{"compound": "a-HfO2 with an OH site density of 6.7 sites/nm²", "system": "reaction [C4H9S]* + HfCpCl3 → Cl* + [C4H9S]Hf(C5H5)Cl2 (HfCpCl3 = trichloro(cyclopentadienyl)hafnium) at a full inhibitor layer of butanethiol (bound by BuSH + OH* → C4H9S* + H2O; 3.3 per nm²), 1.19 nm² of surface per supercell", "method": "ωB97M-V//r²SCAN+rVV10", "remark": "not checked against measurements; from a constrained structure, not a true saddle; one patch of a glass that a learned potential made; the constraint may raise the top; the products lie above the transition state", "TS energy relative to separated reactants [eV]": -0.48}
{"compound": "bare W(110)", "system": "reaction [C3H4F3S]* + HfCl4 → Cl* + [C3H4F3S]HfCl3 at a full inhibitor layer of CF3C2H4SH (bound by CF3C2H4SH → C3H4SF3* + ½ H2; 6.1 per nm²), 1.48 nm² cell", "method": "optB88-vdW//r²SCAN+rVV10", "remark": "not checked against measurements; a structure isn't fully relaxed; from a constrained structure, not a true saddle", "TS energy relative to separated reactants [eV]": 4.82, "activation energy from the adsorbed state [eV]": 5.26}
{"compound": "bare (0001) face of ruthenium", "system": "reaction RuO4 → RuO4* (between the inhibitors) at a full inhibitor layer of butanoic acid (bound by nPrCOOH → C4H7O2* + ½ H2; 6.3 per nm²), less one molecule per cell,, 1.57 nm² of surface per supercell", "method": "rev-vdW-DF2//r²SCAN+rVV10", "remark": "not checked against measurements; the inhibitors move aside, over an unknown barrier; the top may be a constrained point on the way into the layer", "TS energy relative to separated reactants [eV]": 0.02}
{"compound": "a-SiO2 with an OH site density of 4.1 sites/nm²", "system": "reaction O-[C3H9Si]* + GaCl3 → O-GaCl2* + [C3H9Si]Cl at a full inhibitor layer of (dimethylamino)trimethylsilane (bound by SiMe3(NMe2) + H* → SiC3H9* + C2H7N; 2.8 per nm²), 1.45 nm² of surface per supercell", "method": "ωB97M-V//r²SCAN+rVV10", "remark": "not checked against measurements; one patch of a glass that a learned potential made; the slab has a lower form", "TS energy relative to separated reactants [eV]": 0.73, "activation energy from the adsorbed state [eV]": 1.42, "energy change of reaction from isolated reactants to adsorbed products [eV]": -0.07, "overall energy change of reaction from isolated reactants to isolated products [eV]": 0.04}
{"compound": "bare TiN(100) slab", "system": "reaction Ru(tmm)(CO)3 → Ru(tmm)(CO)2* + CO* (Ru(tmm)(CO)3 = tricarbonyl(trimethylenemethane)ruthenium) at a full inhibitor layer of phenol (bound by phenol → C6H5O* + ½ H2; 5.6 per nm²), 1.78 nm² of surface per supercell", "method": "r²SCAN+rVV10", "remark": "not checked against measurements; a surface atom is drawn up, over an unknown barrier; from a constrained structure, not a true saddle", "TS energy relative to separated reactants [eV]": 5.65, "activation energy from the adsorbed state [eV]": 6.06, "ΔETS, inhibited minus uninhibited surface, each at its best site [eV]": 6.42}
{"compound": "bare (111) face of copper", "system": "reaction Ru(chd)(CO)3 → Ru(chd)(CO)2* + CO* (Ru(chd)(CO)3 = tricarbonyl(1,3-cyclohexadiene)ruthenium) at a full inhibitor layer of 3-hexyne (bound by hexyne → C6H9* + ½ H2; 2.7 per nm²), 1.48 nm² of surface per supercell", "method": "rev-vdW-DF2//r²SCAN+rVV10", "remark": "not checked against measurements", "TS energy relative to separated reactants [eV]": 1.19, "activation energy from the adsorbed state [eV]": 1.58, "ΔETS, inhibited minus uninhibited surface, each at its best site [eV]": 1.62, "energy change of reaction from isolated reactants to adsorbed products [eV]": 0.36}